Calculated properties

OsRh₃₁Ge₁₆ (Pm); r²SCAN; bulk modulus 223 GPa
DyAu2Al2 (P4/nmm); r²SCAN; shear modulus 38 GPa; Young's modulus 104 GPa
NaYAg₂ (P4/nmm); r²SCAN+rVV10; energy of formation -0.15 eV/atom
BaMg₉Pt₂ (I4₁/amd), (101) slab; RPBE; adsorption energy of H by RPBE -0.32 eV
BaHgTe₂ (I4/mcm); HSE; theoretical least direct gap 1.42 eV
RbClO₄ (P6₂22), (10-10) slab; r²SCAN+rVV10; semilocal ionisation energy 7.63 eV; semilocal electron affinity 1.30 eV
YIr₄B₄ (P4₂/n), without spin polarization; r²SCAN; volume 12.7 Å³/atom
CaSc₂S₄ (Pnma), (100) slab; r²SCAN; ionization energy 5.44 eV
Al2O (P-3m1), (0001) surface; r²SCAN+rVV10; surface energy 0.94 J/m2
Co₂ZrGe (Pnma); r²SCAN; largest atomic moment 1.27 μB; magnetisation 0.00 T; size of the spin polarisation at Fermi level 0.00 %; lead of parallel spins over the best other order -51 meV per magnetic atom
Bi2WO6 (P2/c); HSE; theoretical band gap 3.60 eV
BaAl₄ (I4/mmm), (112) slab; r²SCAN; surface energy 0.78 J/m2